Simulation summary

Hf2AlSi2 in Immm, (100) slab, 7.7 Å film; r²SCAN; mean nearest-neighbour distance 2.576 Å; geometric slab thickness excluding atomic radii 6.187 Å; min. internuclear distance 2.400 Å
HfOsAs in P-62m, (10-10) surface, 11.3 Å film; PBEsol (remark: doubtful: the cells may differ in a second way, such as a distortion that only some of them made, so their differences needn't come from the stated change); mean nearest-neighbour distance 2.559 Å
LaRuIrP2 in P4/nmm, (100) surface, 8.4 Å film; r²SCAN; mean nearest-neighbour distance 2.461 Å; geometric slab thickness excluding atomic radii 6.692 Å; min. internuclear distance 2.284 Å
Hf5S7Se3 in Cm, 2D sheet, 2 layers; r²SCAN+D3(BJ); mean nearest-neighbour distance 2.563 Å; distance between the outermost atomic planes 9.245 Å; mean interlayer d-spacing 6.021 Å
RhAuGa3 in C2/m, (110) slab, 13.1 Å film; r²SCAN; mean nearest-neighbour distance 2.509 Å; geometric slab thickness excluding atomic radii 11.39 Å; min. internuclear distance 2.459 Å
YScAu2Ge2 in P3m1, (11-20) slab, 4.4 Å film; r²SCAN; mean nearest-neighbour distance 2.728 Å; geometric slab thickness excluding atomic radii 2.500 Å; min. internuclear distance 2.668 Å
Co3AgCu2 in P3m1, (11-20) surface, 3.8 Å film; r²SCAN; mean nearest-neighbour distance 2.374 Å; geometric slab thickness excluding atomic radii 3.042 Å; min. internuclear distance 2.120 Å
ZrVTe4 in P2/m, sheet, 1 layer; r²SCAN+D3(BJ); mean nearest-neighbour distance 2.791 Å; distance between the outermost atomic planes 3.623 Å; a-axis length 3.800 Å; cell parameter along the b axis 6.613 Å
CdSe in Pmmn, (100) slab, 10.8 Å film; HSE06; mean nearest-neighbour distance 2.623 Å; geometric slab thickness excluding atomic radii 9.044 Å; min. internuclear distance 2.574 Å
KBaHgSb in F-43m, (110) slab, 11.6 Å film; HSE06; mean nearest-neighbour distance 3.505 Å; geometric slab thickness excluding atomic radii 9.472 Å; min. internuclear distance 3.407 Å
Y2Fe2CSn2 in C2/m, (010) surface, 6.1 Å film; PBEsol; mean nearest-neighbour distance 2.168 Å; geometric slab thickness excluding atomic radii 4.516 Å; min. internuclear distance 1.727 Å
Mg2In3 in R-3m, (10-11) slab, 11.5 Å film; r²SCAN; mean nearest-neighbour distance 2.975 Å; geometric slab thickness excluding atomic radii 10.37 Å; min. internuclear distance 2.910 Å
L21 ZrCu2In, (110) slab, 4.5 Å film; r²SCAN; mean nearest-neighbour distance 2.734 Å; geometric slab thickness excluding atomic radii 2.758 Å; min. internuclear distance 2.672 Å
Hf4CN in Cmmm, (010) slab, 3.8 Å film; r²SCAN; mean nearest-neighbour distance 2.208 Å; geometric slab thickness excluding atomic radii 2.902 Å; min. internuclear distance 2.195 Å
CaMg2S3 in P-3m1, (10-10) slab, 9.8 Å film; HSE06; mean nearest-neighbour distance 2.445 Å; geometric slab thickness excluding atomic radii 8.778 Å; min. internuclear distance 2.301 Å
ZrNbNiP in P21/m, (010) surface, 8.9 Å film; r²SCAN; mean nearest-neighbour distance 2.403 Å; geometric slab thickness excluding atomic radii 7.283 Å; min. internuclear distance 2.214 Å
BaGeAs in P-6m2, (11-20) surface, 9.2 Å film; r²SCAN; mean nearest-neighbour distance 2.795 Å; geometric slab thickness excluding atomic radii 6.830 Å; min. internuclear distance 2.473 Å
PbZnSe2 in P63mc, sheet, 2 layers; rev-vdW-DF2; mean nearest-neighbour distance 2.585 Å; distance between the outermost atomic planes 12.97 Å; mean interlayer d-spacing 7.998 Å
Hf2GaN in P6_3/mmc, (10-10) slab, 11.0 Å film; r²SCAN; mean nearest-neighbour distance 2.352 Å; geometric slab thickness excluding atomic radii 9.738 Å; min. internuclear distance 2.174 Å
Pu2Ni2Sn in P4/mbm, (100) slab, 7.0 Å film; PBEsol (remark: not the ground state); mean nearest-neighbour distance 2.576 Å; geometric slab thickness excluding atomic radii 5.714 Å; min. internuclear distance 2.387 Å
Nb3CN2 in Immm, (001) slab, 14.1 Å film; r²SCAN; mean nearest-neighbour distance 2.138 Å; geometric slab thickness excluding atomic radii 12.53 Å; min. internuclear distance 2.051 Å
Nb2Cu3Al in P6_3/mmc, (10-10) slab, 12.8 Å film; r²SCAN; mean nearest-neighbour distance 2.504 Å; geometric slab thickness excluding atomic radii 11.46 Å; min. internuclear distance 2.361 Å
NbNi2Al3 in P4/mmm, (110) slab, 8.1 Å film; r²SCAN; mean nearest-neighbour distance 2.488 Å; geometric slab thickness excluding atomic radii 6.229 Å; min. internuclear distance 2.386 Å
Cs2ThI6, (111)-oriented film, about 14 Å thick (on the ordered crystal's own axes), with Cl for the outermost I; PBEsol; mean nearest-neighbour distance 3.080 Å; distance between the outermost atomic planes 9.828 Å; nearest-neighbour separation between a substitutional atom and the host film 2.634 Å